Simulation summary

- monoclinic Sc6Bi2SbS3 (C2/m), -1.6% uniaxial strain along [010]: HSE06 theoretical electronic band gap 0.00 eV
- tetragonal Sr3Ga2Se6 (I4/mmm): SCAN+rVV10 theoretical electronic band gap 0.00 eV
- cubic Co3PtN (Pm-3m): LDA theoretical electronic band gap 0.00 eV
- tetragonal PbGe2SSeTe (I4mm): r²SCANh+SOC theoretical electronic band gap 0.62 eV
- tetragonal BaMn2P2O (P4/mmm): AM05+U+SOC theoretical electronic band gap 0.00 eV
- Zn6S3Te2Se (C2): HSE06 theoretical electronic band gap 2.17 eV
- KAgZn3O4 (Cm), +0.8% biaxial strain in the (010) plane: WC theoretical electronic band gap 0.25 eV
- YAgTiS4 (Imma), on the lattice of YAgHfS4: HISS theoretical electronic band gap 1.43 eV
- monoclinic TlCu3SeS (C2/m): WC (remark: doubtful: the gap is so narrow that the bands may be crossed or inverted) theoretical electronic band gap 0.11 eV
- tetragonal Na2InGaTe4 (I-4): HSE06 theoretical electronic band gap 2.20 eV
- monoclinic CsKSe (C2/m), on the lattice of CsTlSe: AM05 theoretical electronic band gap 1.57 eV
- tetragonal NaAlGeO4 (I-4): DD-RSH-CAM theoretical electronic band gap 8.88 eV
- hexagonal BiTeF (P6_3mc): DD-PBE0 theoretical electronic band gap 1.82 eV
- rhombohedral TiAlO3 (R-3), on the lattice of TiRuO3: r²SCAN theoretical electronic band gap 0.00 eV
- Hg6SSe5 (P3m1): HSE06 theoretical electronic band gap 0.00 eV
- SrCa3F8 (Pm-3m): GW (G0W0@r²SCAN) theoretical electronic band gap 10.62 eV
- monoclinic FeNi2Te4 (C2/m): r²SCAN theoretical electronic band gap 0.00 eV
- SnGeSSe (Cm): CAM-B3LYP theoretical electronic band gap 2.67 eV
- orthorhombic BaSrAl4S4Se4 (C222), at 2 GPa: DD-RSH-CAM theoretical electronic band gap 5.06 eV
- rhombohedral Al2AsSb (R3m), -1% uniaxial strain along [11-20]: r²SCAN theoretical electronic band gap 0.85 eV
- Ta3NbMo3Pt (Pmmm): HSE06 theoretical electronic band gap 0.00 eV
- tetragonal YAuCuSi2 (I-4m2): r²SCAN-L theoretical electronic band gap 0.00 eV
- monoclinic sodium azide: HSE06 theoretical electronic band gap 5.39 eV
- beta-lithium antimonide, +2.4% shear strain between [110] and [001]: RS-DDH theoretical electronic band gap 1.18 eV; vs expt.: unstrained Li3Sb (β, Fm-3m): band gap = 1.25 eV